First-principles data

Formula  Space group  System  Functional  Remark  WF [eV]
CuAg$_4$S$_2$  R-3m  (0001)-oriented surface, 7.1 Å thick film  r²SCAN  -  4.5
Zn$_4$Pd$_3$Mg$_2$  C2/m  (010)-oriented surface, 5.9 Å thick film  MS-PBEl  -  4.1
ScSbTe  Pnma  (010)-oriented surface, 4.0 Å thick film  GGA-PBEsol  -  4.6
SnCu$_2$Br$_6$  -  neutral Sn on the Cu site in a sheet, 36-atom host supercell  GGA-PBEsol  doubtful  5.3